We ran PBEsol on HfSi4C3Ge2 (I-4m2) (-1% uniaxial strain along [001]) and found that its mean transverse strain is 0.371 %.

When aluminum indium oxide (AlInO3) (R3c, No. 161) (ε_[11-20] = -4.5%, uniaxial) is calculated with LDA, the mean transverse strain is 1.545 %.